| compound | symmetry | theory | remark | calculated gap of one spin [eV] |
|---|---|---|---|---|
| monoclinic BaCrN3 | No. 11 | DFT-HSE06 | - | 1.79 |
| trigonal Li3NpAs2 | No. 164 | DFT-HSE06 | - | 1.44 |
| rhombohedral Cs2MnCr3F12 | No. 166 | DFT-HSE06 | - | 5.74 |
| Ag2IrF8 | C2/m | DFT-HSE06 | - | 5.00 |
| rhombohedral K3Pu3SbS8 | No. 166 | DFT-HSE06 | - | 2.85 |
| monoclinic Mn5S8 | No. 12 | DFT-HSE06 | - | 1.76 |
| tetragonal Mo2O5 | No. 82 | DFT-HSE06 | - | 0.89 |
| Ruddlesden-Popper Nd4Co3O10 | No. 14 | DFT-HSE06 | 4f levels left out | 3.16 |
| monoclinic K8O4Br | No. 12 | DFT-HSE06 | - | 1.81 |
| CaNiO3 | R-3c | DFT-HSE06 | - | 2.71 |
| hexagonal Ce4OS6 | No. 186 | DFT-HSE06 | - | 3.31 |
| Li4PaPu3S8 | R-3m | DFT-HSE06 | - | 3.58 |